{"compound": "Ni4AgIn", "space_group": "F-43m", "method": "DFT (LDA)", "remark": "not the ground state; doubtful", "density of states within about 0.4 eV of the Fermi level [states/eV per atom]": 1.025}